Calculated properties

Task: estimate the ωB97M-V//ωB97X-D3(BJ) result for the gas-phase dissociative ionization e⁻ + PdMe2 → PdMe⁺ + CH3 + 2 e⁻ (remark: not checked against measurements).
Answer: thermodynamic threshold energy at 0 K 9.84 eV

Q: What does r²SCAN+rVV10 give for ferroelectric t-BaTiO3(001) (P4mm) between (001)-oriented platinum plates with no voltage across them (17 cation planes thick, ending in TiO2, at -3% biaxial strain, fcc Pt strained to fit the film, abrupt single-domain model, at the interface that the polarization points toward) (remark: not checked against measurements)?
A: The 2D density of O(film)···Pt(electrode) close contacts is 13.5 per nm², the minimum O(film)–Pt(electrode) interatomic distance d_min is 2.27 Å, the average contact length d_avg from oxygen in the film to platinum in the electrode is 2.27 Å, the 2D density of Ti(film)···Pt(electrode) close contacts is 27.0 per nm², the minimum Ti(film)–Pt(electrode) interatomic distance d_min is 2.78 Å and the average contact length d_avg from titanium in the film to platinum in the electrode is 2.78 Å.

Task: estimate the a collision-limit estimate on ωB97M(2)//PBE0-D3(BJ) result for the gas-phase reaction GeH2(NH3) → GeH2 + NH3 (remark: not checked against measurements).
Answer: log10 k_∞ (s⁻¹), upper bound, 200 °C 6.5, log10 k_∞ (s⁻¹), upper bound, 300 °C 8.2 and log10 k_∞ (s⁻¹), upper bound, 400 °C 9.4

Task: estimate the rev-vdW-DF2 result for a bilayer of GaSe-type In2SSe (Se-In-In-S from the bottom) on InSe sliding from AbbA BccB to AbbA CaaC stacking (sites lettered from the bottom, anions in capitals, strained to a common lattice) (remark: not checked against measurements).
Answer: lattice constant 3.995 Å, shift in the vacuum electrostatic potential step, Δ(V_above − V_below) 27.6 mV and switchable 2D polarization (half the absolute change in out-of-plane dipole moment per unit area) 0.122 pC/m